Simulation summary

Q: What does r2SCAN give for an Ir vacancy at the (111) unstable stacking fault along the 1/6[11-2] slip path in Ir (iridium) (space group No. 225)?
A: The V_rel (far from the fault) is -5.3 Å³.

Q: What does HSE06 on r2SCAN geometries give for a Zn atom (bonded to 4 O; 3.05 Å from the defect) at interstitial H (charge +1; as a hydroxyl; nearest metals Zn at 2.5 Å, Zn at 2.6 Å, In at 2.8 Å, Zn at 2.9 Å and Zn at 3.0 Å) in amorphous indium gallium zinc oxide with an atomic ratio of In:Ga:Zn = 2:1:2 (remark: such values missed their lab check; a learned potential made the glass)?
A: The ⁶⁷Zn quadrupolar coupling constant C_Q is 18.6 MHz.

Task: estimate the r2SCAN+rVV10 result for polar orthorhombic Hf0.75Zr0.25O2 (S.G. 29, Pca21), 3.12% O site vacancies, uncompensated (stress-free, one Hf24Zr8O62 SQS, monodomain, 1 = long axis, 3 = polarization direction with fluorite as the nonpolar reference).
Answer: e33 (clamped-ion) 0.63 C/m², e33 (internal-strain contribution) -2.43 C/m² and clamped-ion component C33 of the elastic tensor 430 GPa

Q: What does HSE06-D3(BJ)//r2SCAN+rVV10 give for the etch step (*Ge)(*GeH)(*Si)Si(OH) + H2O(g) + H2O(g) → (*GeH)(*Si)Si(OH)2 + *GeH + H2O(g) (H2O breaking the Si-Ge back bond, with a second H2O as the proton's relay) on Si0.5Ge0.5(100), with OH on each dimer's Si and H on its Ge, on alternate sides of the row (at the Si that starts bonded to O at 1.66, Si at 2.36, Ge at 2.39 and Ge at 2.47 Å, whose 2.39 Å bond breaks, 1.22 nm² cell) (remark: its k-points omit Γ, so the gap may be too wide; one random arrangement of the alloy)?
A: The calculated electronic band gap of the thin slab prior to the step, with surface states included is 1.89 eV, the vacuum-aligned HOMO level of the starting slab is -5.00 eV, the slab conduction band minimum (CBM) including surface states, relative to vacuum, before reaction is -3.11 eV, the calculated Eg of the thin slab at the TS, surface states included is 1.76 eV, the calculated gap between the highest occupied and lowest unoccupied levels of the thin slab, surface states included, after the step and loss of any gaseous product is 2.01 eV and the highest occupied orbital energy ε_HOMO of the slab relative to E_vac (post-step, any volatile product removed) is -5.01 eV.

Task: estimate the HSE06 on r2SCAN+rVV10 geometries result for ZnO constrained to the flat-layered hexagonal structure with Mg (50% of total cations) progressively filling consecutive cation layers stacked along [0001] (Zn24Mg24O48 supercell, zero stress) (remark: this method missed its lab check).
Answer: calculated bandgap energy (counting any defect levels) 3.70 eV

Q: What does r2SCAN-D4//PBE0-D3(BJ) give for the gas-phase reaction Nb(NMe2)5 → Nb(NMe2)4 + NMe2 (remark: not checked against measurements)?
A: The DH_298 (bond dissociation enthalpy) is 212.9 kJ mol⁻¹.

Task: estimate the harmonic transition-state theory on optB88-vdW//rev-vdW-DF2 result for the CHC(O)CHC(C)O + O → CC(O)CHC(C)O + OH reaction with all species adsorbed on Rh(211) (remark: the same calculation in rev-vdW-DF2 missed its lab check on barriers).
Answer: 200 °C forward rate constant per site at unit coverages, log10(k/s⁻¹) 0.2, 300 °C forward rate constant per site at unit coverages, log10(k/s⁻¹) 2.4, 400 °C forward rate constant per site at unit coverages, log10(k/s⁻¹) 3.9 and lg(k_rev/s⁻¹) at 300 °C, site-normalised, unit coverages -2.9

Task: estimate the RPBE//r2SCAN+rVV10 result for the removal of one surface atom as GaCl3(g) on hydroxylated β-Ga2O3(010), with 5.8 terminal OH and 5.8 bridging OH per nm², after adsorbing 4.4 HCl per nm² (1.37 nm² cell) (remark: not checked against measurements; an upper bound).
Answer: ΔE_removal at the most favorable site found, with any ligands drawn from the surface 0.64 eV

Q: What does r2SCAN give for interstitial N at the Σ3 (111)[1-10] symmetric tilt grain boundary in bcc Mo (one N atom per 0.17 nm² of boundary, pulled along its normal at 0 K with the lateral lattice held, 30-site bicrystal 4.5 Å across at its narrowest with boundaries 14 Å apart, strain counted from the clean bicrystal's length)?
A: The distance between the Mo-N neighbours that the load stretches most (at 0% strain) is 2.11 Å and the r_void (largest void, to the closest nucleus) at 0% applied strain is 1.9 Å.

Q: What does optB88-vdW//rev-vdW-DF2 give for the reaction 1/3 Ru3(CO)12(g) + 2 O2(g) → Ru(s) + 4 CO2(g) (remark: this method missed its lab check, putting depositions too far uphill)?
A: The reaction energy (electronic) is -9.40 eV, the ΔrG at 200 °C, pi = 1 bar for every gas is -10.15 eV, the ΔrG at 300 °C, pi = 1 bar for every gas is -10.31 eV and the ΔrG at 400 °C, pi = 1 bar for every gas is -10.47 eV.

Q: What does ωB97X-D3(BJ) give for gaseous MoCp(OH) (name: (cyclopentadienyl)(hydroxo)molybdenum)?
A: The net atomic charge of molybdenum in the Hirshfeld scheme is 0.42 e, the charge on the Cp moiety from Hirshfeld population analysis is -0.19 e, the charge on the hydroxy group from Hirshfeld population analysis is -0.23 e, the Hirshfeld spin density on Mo is 1.77, the Hirshfeld spin population on the Cp ligand is 0.19 and the Hirshfeld fragment spin population ρ_spin of the hydroxo ligand is 0.04.

Q: What does HSE06 (partly with r2SCAN force constants) + T-matrix and Boltzmann transport give for a substitutional Hf impurity at the Ge site (Hf(Ge)) in tetragonal germania (direction-averaged value for charge-neutral defects) (remark: the same calculation in r2SCAN missed its lab check)?
A: The defect concentration for a 10% reduction in lattice thermal conductivity at 300 K is 2e+19 cm⁻³ and the defect concentration for a 50% reduction in lattice thermal conductivity at 300 K is 3.6e+20 cm⁻³.

Q: What does LAK on r2SCAN geometries give for an In atom (bonded to 6 O; 2.72 Å from the defect) at interstitial H (charge -1; as a hydroxyl; nearest metals Zn at 2.4 Å, Zn at 2.5 Å, In at 2.7 Å, Zn at 2.9 Å and Zn at 3.3 Å) in amorphous indium gallium zinc oxide with an atomic ratio of In:Ga:Zn = 5:1:6 (remark: such values missed their lab check, which had only other elements; a learned potential made the glass; it may ionize in a larger cell; metals trap two of the electrons, and in HSE06 such forms are almost never as stable as charge +1)?
A: The quadrupole coupling constant C_Q of ¹¹⁵In is -142 MHz.

Q: What does transition-state theory on rev-vdW-DF2//r2SCAN+rVV10 give for the reaction OctPO3H2 → C8H18O3P* + H* (by C-H scission; OctPO3H2 = octylphosphonic acid) on bare Cu(111) surface (in-plane cell area 1.48 nm², pressure of the gas 10 Pa) (remark: this method missed its lab check on sticking probabilities; assumes that the H is carried off; crowded by its periodic images; with estimated vibrations)?
A: The lg(r_net / s⁻¹) per site, competing pathways excluded, T = 150 °C is -4.7, the lg(r_net / s⁻¹) per site, competing pathways excluded, T = 250 °C is -3.6, the lg(r_net / s⁻¹) per site, competing pathways excluded, T = 350 °C is -3.4 and the lg(r_net / s⁻¹) per site, competing pathways excluded, T = 450 °C is -3.3.

Q: What does r2SCAN molecular dynamics give for the recoil ejection of OH from the surface of aminated monoclinic HfO2(001), with 3.8 bridging NH2 and 3.8 bridging OH per nm² (kick along the outward normal to the group OH as a whole, which has 2 O-Hf bonds to the surface and whose O lies 1.69 Å below the highest atom, 1.06 nm² cell at 0 K) (remark: not checked against measurements)?
A: The estimated outward kinetic energy Ek retained by OH after ejection by a recoil of 8.422 eV is 0.30 eV and the estimated outward kinetic energy Ek retained by OH after ejection by a recoil of 9.66 eV is 1.82 eV.

Q: What does r2SCAN-D4/SMD//B3LYP-D4 give for the aqueous cleavage of the Si-O bond of Si(CH3)3-OH (a cluster model of a low-k organosilicate) by HF2⁻ (3 further explicit waters, etchant at 1 mol/L, direct path with no adduct) (remark: this method missed its lab check)?
A: The Gibbs free energy of the reactant complex relative to the separated reactants at 25 °C is 15.4 kJ mol⁻¹, the free energy of activation (ΔG‡) measured from the separate reactants for Si-O bond rupture accompanied by Si-F bond formation and hydrogen transfer at 25 °C is 78.5 kJ mol⁻¹ and the Gibbs free energy change from the separated reactants to the product complex at 25 °C is 16.6 kJ mol⁻¹.

Q: What does r2SCAN+rVV10 give for AlEt3 adsorbed on β-Si3N4(0001) with 6.0 OH and 6.0 NH per nm² (molecular adsorbate, areal density 0.67 nm⁻²) (remark: not checked against measurements; counts from the monomer, though the vapour can be largely dimers; the surface is metastable, as it has a lower form)?
A: The Ead (negative values indicate attraction to the surface) is -1.28 eV.

Q: What does r2SCAN+rVV10 give for a rutile-type TiO2(110) slab with 2.6 HBr per nm² adsorbed on its originally bare surface (in-plane supercell area: 1.15 nm2) (remark: sensitive to the slab's thickness)?
A: The mean net atomic charge (Bader) of added H with 1 O neighbors is 0.62 e and the ⟨d(H–O)⟩ for added H bonded to 1 O is 0.975 Å.

Task: estimate the harmonic transition-state theory on rev-vdW-DF2 result for the reaction Ti(CH3CH(CH3)O)3* → Ti(CH3CH(CH3)O)2* + CH3CH(CH3)O* on N/Ti-terminated TiN(100) (remark: this method missed its lab check on barriers).
Answer: log10(kf/s⁻¹) at 200 °C -3.3, log10(kf/s⁻¹) at 300 °C -0.7, log10(kf/s⁻¹) at 400 °C 1.1 and lg(k_rev/s⁻¹) at 300 °C, site-normalised, unit coverages 6.8

Task: estimate the PBE0-D3(BJ) on r2SCAN+rVV10 geometries result for one Cl2 molecule in amorphous carbon-doped silicon oxide (SiCOH) with a methyl/Si molar ratio of two thirds (represented by Si27C18O45H54) (diffusion bottleneck in a single cell, its center 1.81 Å from the closest atom of the guest-free glass, closest contact d(Cl–H) = 2.61 Å) (remark: not checked against measurements; the glass is a bond-switching model; for the intact gas, which may also react with the glass; a lower path may be missing; the top is approximate, as no saddle converged).
Answer: gas permeation barrier, taken as the maximum insertion energy along the easiest path through the glass with respect to the free gas 0.70 eV and migration barrier from the lowest-energy site to the highest saddle point on the most favorable path through the glass 0.95 eV

Q: What does r2SCAN give for an O atom (bonded to 1 Ga and 2 Zn at 1.81 to 1.99 Å) in amorphous InGaZnO4 of low density (4.75 g/cm³) (defect-free, quenched sample 3) (remark: such values missed their lab check; a learned potential made the glass)?
A: The ¹⁷O NMR quadrupolar coupling parameter C_Q is 5.63 MHz and the electric field gradient asymmetry parameter is 0.27.

Task: estimate the PBEsol on r2SCAN geometries result for an extra Bi atom in OSG (SiCOH) with a methyl group on every Si (ground-state site in each structural model, averaged over models) (remark: not checked against measurements; the glass is a bond-switching model).
Answer: transition level ε(2+/+) measured from the VBM 0.41 eV, transition level ε(+/0) measured from the VBM 2.35 eV and transition level ε(0/−) measured from the VBM 3.95 eV

Task: estimate the r2SCAN+rVV10 result for a palladium adatom on tantalum (110) (no chemical reaction with the support) (remark: this method missed its lab check).
Answer: −E_ads, relative to the free atom (positive for stable adsorption) 5.46 eV

Q: What does rev-vdW-DF2//r2SCAN+rVV10 give for bis(ethylcyclopentadienyl)ruthenium adsorbed on a full inhibitor layer of octylphosphonic acid (bound by OctPO3H2 + OH* → PC8H18O3* + H2O; 0.7 per nm²) on methylated amorphous SiO2 with 2.8 × 10¹⁴ Si-CH3/cm² and 1.4 × 10¹⁴ OH/cm² (SiOCH model) (1.45 nm² periodic slab model) (remark: not checked against measurements; one patch of a glass that a learned potential made; the slab may have a lower form)?
A: The adsorption energy of the intact molecule, negative when bound is -0.82 eV.